First-principles data

With ωB97M-V//r²SCAN+rVV10, we obtain for the reaction O-H* + HfI4 → O-HfI3* + HI at a full inhibitor layer of bis(dimethylamino)dimethylsilane (bound by SiMe2(NMe2)2 + H* → SiC4H12N* + C2H7N; 2.1 per nm²), less one molecule per cell, on amorphous SiO2 with 4.1×10¹⁴ OH/cm² (cell footprint 1.45 nm²) (remark: not checked against measurements; one patch of a glass that a learned potential made; the reference layer relaxed to a lower form; the separated products may be too high; the slab has a lower form) a reaction energy (from the separated reactants to the separated products) of -0.67 eV.
With scalar-relativistic LDA, we obtain for an isolated pair of neutral La and Au atoms (lowest electronic state found, head-on collision, by centre-of-mass energy) (remark: not checked against measurements) a distance of closest approach (at 1000 eV) of 0.776 Å and a distance of closest approach (at 3000 eV) of 0.574 Å.